Computed values

Task: estimate the LDA result for a (001) slab of PtAs2 (t ≈ 11 Å, outermost As atoms replaced with Sb).
Answer: electron work function 4.40 eV

Task: estimate the r2SCAN result for a (11-20)-oriented Si2GeSn surface (P3m1, No. 156) (H-terminated 8.1 Å slab).
Answer: valence band maximum below the vacuum level 4.86 eV

Q: What does PET-MAD-S 1.6 (machine-learned potential) give for a (11-20)-oriented MgHgSeTe surface (P3m1, No. 156) (slab thickness = 8.9 Å)?
A: The surface energy per unit area is 0.25 J/m2.

Task: estimate the PBE result for a (100)-oriented monoclinic Ga2O3 surface (slab thickness = 12.1 Å).
Answer: surface energy per unit area 0.46 J/m2